Computed values

- MgCdZnHgTe4 (Pmm2): DFT-r2SCAN (remark: without LO-TO splitting) highest zone-center phonon 275 cm-1
- Zr2S3Se (Fmm2): vdW-DF density of states within about 0.2 eV of the Fermi level 0.416 states/eV per atom
- C22H14N2 (P21/c), at 1.5 GPa: r2SCAN+D3(BJ) change in volume -7.495 %
- HfRhIn5 (P4/mmm): DFT-PBEsol formation energy -0.24 eV/atom
- In2Al3AsP4 (R3m), ε_biax = +0.8% in the (0001) plane: DFT-HSE06 volume 23.2 Å³/atom
- AgF2H (R-3m): GW (G0W0@PBE) calculated band gap 4.55 eV
- Ca4Al2Ge2AsP (Pm), on the lattice of Sr4Al2Ge2AsP: r2SCANh calculated band gap 0.99 eV
- Ba5AuZn4 (P4/mmm): r2SCAN+rVV10+SOC density of states within about 0.2 eV of the Fermi level 0.847 states/eV per atom